Computed values

When a neutral Au vacancy (site 4 of 7) in MnAu₁₄Ge in Amm2 (32 atoms/cell) is calculated with HSE06, the density of states N(E) averaged over approximately EF ± 0.4 eV is 0.289 states/eV per atom, the spin polarisation of the electronic states near the Fermi level is -4.93 % and the largest single-site spin moment (m_max) is 4.519 μB.